{"compound": "Al2 As1 B2 N3", "space_group": "P3m1", "method": "PBE+D3", "near-Fermi-level density of states (DOS, window half-width ≈ 0.4 eV) [states/eV per atom]": 0.097}
{"compound": "Hf1 N2 Nb1", "space_group": "Imma", "system": "at 10 GPa", "method": "DFT (r2SCAN)", "near-Fermi-level density of states (DOS, window half-width ≈ 0.4 eV) [states/eV per atom]": 0.351}